Computed values

- single Mg atom adsorbed on the pristine β-Mo₂N(001) surface, unreacted with the surface: RPBE (remark: the same calculation in r2SCAN+rVV10 missed its lab check) E_b = E_slab + E_atom − E_slab+atom 1.15 eV
- single Re atom adsorbed on clean NiAl(110), unreacted with the surface: r²SCAN+rVV10 (remark: this method missed its lab check) E_b = E_slab + E_atom − E_slab+atom 4.10 eV
- Bi₁ on CH₃-passivated Si(111) (one CH₃ per top Si atom), unreacted with the surface: r²SCAN+rVV10 (remark: this method missed its lab check) E_b = E_slab + E_atom − E_slab+atom 0.16 eV
- single iron adatom on the (110) surface of tungsten with half a monolayer of oxygen ordered (2×1) in threefold hollow sites, including any reaction with the surface: r²SCAN+rVV10 (remark: this method missed its lab check; it reacts with the surface, and a lower structure may well be missing) E_b = E_slab + E_atom − E_slab+atom 3.53 eV
- isolated Zn adatom on clean Ta-terminated θ-TaN(0001), unreacted with the surface: r²SCAN+rVV10 (remark: this method missed its lab check; the program warned about an electronic state; the slab's magnetism may be an artefact) E_b = E_slab + E_atom − E_slab+atom 2.26 eV
- isolated Nb atom on bare Ge(100) with tilted surface dimers in p(2×2) order, unreacted with the surface: rev-vdW-DF2 (remark: the same calculation in r2SCAN+rVV10 missed its lab check; may include a change of the surface itself; the program warned about an electronic state) E_b = E_slab + E_atom − E_slab+atom 6.12 eV
- isolated Bi adatom on Al(111), unreacted with the surface: DFT (PBEsol) (remark: the same calculation in r2SCAN+rVV10 missed its lab check) E_b = E_slab + E_atom − E_slab+atom 3.24 eV
- single Ni adatom on 4H-SiC(0001) with one H bonded to each top Si atom, including any reaction with the surface: DFT (PBEsol) (remark: the same calculation in r2SCAN+rVV10 missed its lab check; it reacts with the surface, and a lower structure may well be missing) E_b = E_slab + E_atom − E_slab+atom 3.98 eV
- isolated Sn atom on the clean (101̄0) surface of wurtzite-phase ZnO, unreacted with the surface: DFT (PBEsol) (remark: the same calculation in r2SCAN+rVV10 missed its lab check; rests on an intact structure that is metastable against reacting with the surface; the program warned about an electronic state) E_b = E_slab + E_atom − E_slab+atom 2.54 eV